Crystal & Symmetry & Case & Functional & Remark & Result \\
\hline
Ag$_2$SnTeSe$_2$ & Cmc2$_1$, orthorhombic & (110) slab, AgSnTeSe-terminated, with Ag beneath & r2SCAN+rVV10 & - & outward relaxation of surface Sn atoms relative to the slab center -0.66 Å; outward relaxation of surface Te atoms relative to the slab center 0.41 Å; outward relaxation of surface Ag atoms relative to the slab center -0.77 Å; outward relaxation of surface Se atoms relative to the slab center -0.06 Å \\
La$_4$N$_2$Se$_3$ & C2/c, monoclinic & (100) slab, terminated by a half layer of Se, with Se and La beneath & r2SCAN+rVV10 & - & energy of occupied surface states above the valence band maximum 0.30 eV; isotropic surface stress f (tensile positive) 0.6 N/m \\
alpha-sodium ferrite & - & (10$\bar{1}$7) slab, terminated by a half layer of Na, with O beneath, from the bulk band edges & HSE06 & - & ionization energy 4.75 eV \\
strontium cyanate & R3c, rhombohedral & N-site vacancy (V$_{\mathrm{N}}$), Wyckoff site 18b, x = 0.04, y = 0.13, z = 0.38 & r2SCAN with HSE06 band edges & - & no. of unpaired electrons for defect charge +1 0.00; no. of unpaired electrons for defect charge 0 1; no. of unpaired electrons for defect charge -1 0.00 \\
HgGa$_4$As$_4$Se & R3m, rhombohedral & Se-site vacancy (V$_{\mathrm{Se}}$) & r2SCAN+rVV10 with HSE06 band edges & - & acceptor ionization energy (0/1-) 0.74 eV; acceptor level (0/1-) below E$_c$ 0.25 eV; double acceptor level (1-/2-) above E$_v$ 0.87 eV; double acceptor level (1-/2-) below E$_c$ 0.12 eV \\
pyrite-type MgSe$_2$ & - & I at the Se position (I$_{\mathrm{Se}}$) & r2SCAN with HSE06 band edges & - & no. of unpaired electrons for defect charge +1 0.00; no. of unpaired electrons for defect charge 0 1; no. of unpaired electrons for defect charge -1 0.00 \\
Ag$_6$SiO$_4$(SO$_4$) & I4$_1$/amd, tetragonal & (001) slab, terminated by a half layer of Ag, with 4 O beneath & r²SCAN & - & outward relaxation of surface Ag atoms relative to the slab center -0.52 Å \\
Ca2MnTa2O8 & C2/c & (110) surface, ending in CaO over O & r2SCAN+U & - & surface energy γ 0.92 J/m^2 \\
La$_3$BO$_3$N$_2$ & Pnma, orthorhombic & B-site vacancy (V$_{\mathrm{B}}$) & r2SCAN with HSE06 band edges & - & no. of unpaired electrons for defect charge +3 0.00; no. of unpaired electrons for defect charge +2 1; no. of unpaired electrons for defect charge +1 0.00; no. of unpaired electrons for defect charge 0 1; no. of unpaired electrons for defect charge -1 0.00; no. of unpaired electrons for defect charge -3 0.00 \\
Sr3Ta6Si4O26 & P-62m & O vacancy, site 3f at 0.78 0 0, in the growth that favours it most & r2SCAN with HSE06 band edges & further charges may be stable & defect formation energy at mid-gap -2.02 eV \\
CdZnTe2 & R3m & Cd vacancy, in the growth that favours it most & r2SCAN+rVV10 with HSE06 band edges & further charges may be stable & defect formation energy at mid-gap 0.64 eV \\
Ca2TiO4 & Pnma & Ti on Ca's site, site 4a at 0 0 0, in the growth that favours it most & r2SCAN with HSE06 band edges & further charges may be stable & ΔE$_f$(q = +2) with the Fermi energy at the VBM -6.28 eV; ΔE$_f$(q = +1) with the Fermi energy at the VBM -3.25 eV; ΔE$_f$(q = 0) with the Fermi energy at the VBM 1.28 eV; ΔE$_f$(q = -1) with the Fermi energy at the VBM 6.94 eV; ΔE$_f$(q = -2) with the Fermi energy at the VBM 13.42 eV \\
Bi3Al5O12 & Ia-3d & antisite Al on the Bi sublattice & DD-RSH-CAM & further charges may be stable & transition level (0/2-) above E$_v$ 3.92 eV; transition level (0/2-) below E$_c$ 1.27 eV \\
silver copper indium selenide AgCuIn$_2$Se$_4$ & I$\bar{4}$, tetragonal & (001) slab, terminated by a half layer of CuIn, with 2 Se beneath, from the bulk band edges & r2SCAN+rVV10 & - & E$_{vac}$ − E$_{CBM}$ 4.52 eV \\
Y3Ag4Sn4 & Immm & (121) surface, ending in Ag over Sn & r²SCAN & - & outward relaxation of surface Ag atoms relative to the slab center -0.23 Å \\
quartz (silicon(IV) oxide) & P3$_2$21, trigonal & Cu interstitial (Cu$_{\mathrm{i}}$) & HSE06 & the host may rearrange around Cu_i(-1) & total spin moment for q = -1 0 μB \\
strontium magnesium antimonide Sr$_2$MgSb$_2$ & Cmc2$_1$, orthorhombic & Sr-on-Mg antisite (Sr$_{\mathrm{Mg}}$), growth conditions giving the lowest defect formation energy & r2SCAN+rVV10 with HSE06 band edges & - & defect formation energy at mid-gap 0.84 eV \\
Cd$_5$TeS$_4$ & I$\bar{4}$m2, tetragonal & F at the Te position (F$_{\mathrm{Te}}$), growth conditions giving the lowest defect formation energy & r2SCAN+rVV10 with HSE06 band edges & further charges may be stable & defect formation energy at mid-gap 0.57 eV \\
PbSnIBr$_3$ & Cmcm, orthorhombic & - & r2SCAN+rVV10 & - & E$_f$ -0.80 eV/atom \\
intermetallic Nb$_6$Zn$_7$ & R$\bar{3}$m, rhombohedral & (10$\bar{1}$1) slab, terminated by a half layer of Zn, with 2 Zn beneath & r²SCAN & - & outward relaxation of surface Zn atoms relative to the slab center -0.22 Å \\
CuCrO2 & P63/mmc & - & r2SCAN+U & - & Cu–O nearest-neighbor distance 1.84 Å; Cr–O nearest-neighbor distance 1.99 Å \\
α-quartz germanium oxide & - & F$_{\mathrm{i}}$ migration, singly positive & r²SCAN & - & E$_{mig}$ along [0 0 1] 0.99 eV; upper limit of the migration energy for three-dimensional diffusion 1.28 eV \\
BaV3O8 & P21/m & (10-1) surface, ending in O over V, O, 2 O and VO2, from the bulk band edges & r2SCAN+U & - & ionization energy 6.99 eV \\
alpha-manganese(IV) fluoride & - & (110) slab, terminated by 2 F, with a half layer of F, a half layer of F and 2 Mn beneath, from the bulk band edges & r2SCAN+U & - & ionization energy 11.29 eV \\
barium cadmium tantalate & P$\bar{3}$m1, trigonal & K at the Ba position (K$_{\mathrm{Ba}}$), 2d site at (1/3, 2/3, 0.34), at the chemical potential limit minimizing the defect formation energy & r2SCAN with HSE06 band edges & - & ΔE$_f$(q = +1) with the Fermi energy at the VBM 0.60 eV; ΔE$_f$(q = -1) with the Fermi energy at the VBM 2.12 eV \\
monoclinic hafnium dioxide & P2$_1$/c, monoclinic & pair made of C at the O position and La at the Hf position (C$_{\mathrm{O}}$–La$_{\mathrm{Hf}}$) & r²SCAN & - & metastable transition level (4+/3+) above E$_v$ 0.68 eV; metastable double donor level (2+/1+) above E$_v$ 2.21 eV; metastable donor level (1+/0) above E$_v$ 2.29 eV \\
Mg5(BO3)3F & Pnma & interstitial F & r2SCAN with HSE06 band edges & - & zero-phonon line (ZPL) for electron capture at q = 0 5.26 eV; relaxation energy E$_{rel}$ (electron capture, initial charge 0) 2.02 eV; vertical emission energy for radiative electron capture by the 0 state 3.24 eV; luminescence band width at room temperature for capture of an electron by the defect with charge 0 1.05 eV \\
D03-ordered triiron aluminide & - & (100) slab, terminated by 2 Fe, with FeAl beneath and, on the other side, FeAl-terminated, with 2 Fe beneath & r²SCAN & - & surface energy γ̄ (mean of top and bottom surfaces) 2.19 J/m^2; mean surface stress (f$_{xx}$ + f$_{yy}$)/2 (tension positive) 3.0 N/m \\
MgSiAsP & Cc, monoclinic & Fe at the Mg position (Fe$_{\mathrm{Mg}}$), growth conditions giving the lowest defect formation energy & r2SCAN with HSE06 band edges & - & defect formation energy at mid-gap 1.12 eV \\
intermetallic Y$_{10}$RhAl$_3$ & P6$_3$/mmc, hexagonal & (10$\bar{1}$1) slab, terminated by 2 Y, with 2 Y and 3 Y beneath and, on the other side, Y-terminated, with 2 Al beneath & r²SCAN & - & surface energy γ̄ (mean of top and bottom surfaces) 1.19 J/m^2; mean surface stress (f$_{xx}$ + f$_{yy}$)/2 (tension positive) 1.1 N/m \\
Ca$_2$Ge$_3$O$_8$ & C2/m, monoclinic & Ge-site vacancy (V$_{\mathrm{Ge}}$), site multiplicity 4, Wyckoff letter h, frac. coords 0 0.26 0.5 & r2SCAN with HSE06 band edges & - & no. of unpaired electrons for defect charge +2 0.00; no. of unpaired electrons for defect charge +1 1; no. of unpaired electrons for defect charge 0 2; no. of unpaired electrons for defect charge -1 1; no. of unpaired electrons for defect charge -2 0.00; no. of unpaired electrons for defect charge -3 1 \\
K(H$_2$S)(SH) & Cmc2$_1$, orthorhombic & - & r2SCAN+rVV10 & - & average volume per atom 16.8 A^3/atom \\